Computed values

WVO4 (Cmmm), +1% (001) biaxial strain; DFT-LDA; longest V–neighbour distance in the first coordination sphere: 1.927 angstrom; out-of-plane strain normal to (001): -0.790 %
C2SiN4 (Pm); GGA-PBEsol; average C-site bond length (4 nearest neighbors): 1.517 angstrom
Pb3SnO (Pm-3m); GGA-PBEsol; formation energy from the elements: -0.34 eV atom⁻¹
SrHfCO (P3m1); GGA-PBEsol; harmonic average of the effective mass of holes over crystal directions: 1.356 m₀
OsSnO (Pmn2_1); mBJ (remark: doubtful); harmonic average of the effective mass of holes over crystal directions: 3.048 m₀
LaIr2 (Fd-3m), +1.2% uniaxial deformation along [110]; GGA-PBEsol; E_strained − E_unstrained: 1.686 meV per atom; uniaxial stress (tension positive): 2.402 GPa
InGa3Se3S (P3m1), -2% biaxial strain in the (0001) plane; PBE+D3(BJ); electron effective mass m*: 0.14 m₀
AlB12C2 (R-3m); PET-OMAD-S (machine-learned potential); minimum optical phonon frequency ω_min at the Γ point (imaginary modes negative): -176.4 cm-1
ordered Cs0.5Rb0.5Cl (P4/mmm), biaxially strained by +2% in the (001) plane, cell otherwise fixed; GGA-PBE (remark: doubtful); harmonic average of the effective mass of holes over crystal directions: 1.753 m₀
BaSrTi2O6 (P4/mmm), +1.6% uniaxial deformation along [001]; rigid-ion Morse (force field); volume per atom: 12.5 A^3/atom
HfTi2VS8 (Pmmm); HSE; calculated electronic band gap: 0.00 eV
ordered Ge1.5Si1.5N4 (Pm), biaxially strained by +2.4% in the (100) plane, cell otherwise fixed; GGA-PBE; harmonic average of the effective mass of holes over crystal directions: 1.202 m₀; average in-plane normal stress (+ tensile, − compressive): 10.45 GPa